* HfZrO4 in Pc, Sc on Hf's site next to interstitial H, polar orthorhombic phase, Hf and Zr in alternate (001) planes, charge +1, spin 1/2, about C1 symmetry, nucleus: Zr with 7 O at 2.02 to 2.28 Å, 2.28 Å from the atom with the most spin: r2SCAN on HSE06 geometries ⁹¹Zr nuclear quadrupole coupling constant (NQCC) -33.4 MHz, ∫(ρ↑ − ρ↓) dV over the atom's Voronoi cell -0.009 electrons
* monoclinic zirconium oxide, F_O-Nb_Zr, charge +1, spin 1/2, on the O site with 3 Zr at a mean 2.09 Å, about C1 symmetry, nucleus: Zr with 7 O at 2.05 to 2.29 Å, 3.37 Å from the atom with the most spin: PBEsol on HSE06 geometries (remark: not checked against measurements) ⁹¹Zr nuclear quadrupole coupling constant (NQCC) -25.0 MHz